Computed values

* Ga4 Mg1 P4 S1 (space group R3m, rhombohedral): PET-MAD-S 1.6 (machine-learned potential) single-crystal elastic constant C44 31.42 GPa, Hill-averaged Poisson ratio 0.266, longitudinal wave velocity of the polycrystalline aggregate 5.896 km/s, speed of sound (shear waves, polycrystal) 3.331 km/s, Debye temperature derived from elastic moduli 401.3 K
* NaSr2AgCl6 (space group R3): PET-OMAD-S (machine-learned potential) single-crystal elastic constant C44 8.78 GPa, Hill-averaged Poisson ratio 0.391, longitudinal wave velocity of the polycrystalline aggregate 3.381 km/s, speed of sound (shear waves, polycrystal) 1.432 km/s, Debye temperature derived from elastic moduli 159.9 K
* Co4 Cr3 Zn1 (space group R-3m, rhombohedral): MACE-MPA-0 (machine-learned potential) single-crystal elastic constant C44 45.97 GPa, Hill-averaged Poisson ratio 0.374, longitudinal wave velocity of the polycrystalline aggregate 5.273 km/s, speed of sound (shear waves, polycrystal) 2.363 km/s, Debye temperature derived from elastic moduli 349.4 K
* Pd1 Pt1 Rh2 (space group I-4m2, tetragonal): SevenNet-l3i5 (machine-learned potential) single-crystal elastic constant C44 99.48 GPa, Hill-averaged Poisson ratio 0.361, longitudinal wave velocity of the polycrystalline aggregate 4.817 km/s, speed of sound (shear waves, polycrystal) 2.244 km/s, Debye temperature derived from elastic moduli 305.4 K
* N2 P1 S1 Ti4 (space group P-6m2, hexagonal): MACE-MPA-0 (machine-learned potential) single-crystal elastic constant C44 148.3 GPa, Hill-averaged Poisson ratio 0.247, longitudinal wave velocity of the polycrystalline aggregate 8.509 km/s, speed of sound (shear waves, polycrystal) 4.933 km/s, Debye temperature derived from elastic moduli 709.0 K
* Fe2 Ni3 Pd1 (space group P4/mmm, tetragonal): SevenNet-l3i5 (machine-learned potential) single-crystal elastic constant C44 93.73 GPa, Hill-averaged Poisson ratio 0.347, longitudinal wave velocity of the polycrystalline aggregate 5.634 km/s, speed of sound (shear waves, polycrystal) 2.724 km/s, Debye temperature derived from elastic moduli 398.6 K
* La1 Rh1 Te1 (space group F-43m, cubic): GGA-PBEsol single-crystal elastic constant C44 27.16 GPa, Hill-averaged Poisson ratio 0.333, longitudinal wave velocity of the polycrystalline aggregate 4.241 km/s, speed of sound (shear waves, polycrystal) 2.124 km/s, Debye temperature derived from elastic moduli 243.4 K
* As4 In4 S1 Zn1 (space group R3m, rhombohedral): PET-OMat-S (machine-learned potential) single-crystal elastic constant C44 22.18 GPa, Hill-averaged Poisson ratio 0.283, longitudinal wave velocity of the polycrystalline aggregate 4.031 km/s, speed of sound (shear waves, polycrystal) 2.217 km/s, Debye temperature derived from elastic moduli 242.3 K